Crystal & Case & Functional & Summed spin population Σρ(Ca) [electrons] & Summed spin population Σρ(Ga) [electrons] & Summed spin population Σρ(Mn) [electrons] & Summed spin population Σρ(N) [electrons] \\
\hline
wurtzite GaN & calcium-manganese pair (Ca_{Ga}–Mn_{Ga}), charge -1, spin 2, about Cs symmetry & HSE06 & 0.00 & 0.10 & 3.80 & 0.10 \\